Simulation summary

We ran r2SCAN meta-GGA on an In atom (neighbours O at 2.03, 2.04, 2.06 and 2.09 Å; nearest metal Ga at 3.37 Å; 2.83 Å from the defect) at an O vacancy (charge +1; the missing O was bonded to 3 In and 1 Zn; nearest metals In at 1.9 Å, Zn at 2.2 Å, In at 2.5 Å, In at 2.8 Å and In at 2.9 Å) in low-density a-InGaZnO₄ (ρ = 5.53 g/cm³) (remark: a learned potential made the glass; this form is never the stable one in HSE06) and found that its net s spin on the atom (in its PAW sphere) is 0.007 electrons, its net p spin on the atom (in its PAW sphere) is 0.002 electrons and its net d spin on the atom (in its PAW sphere) is 0.001 electrons.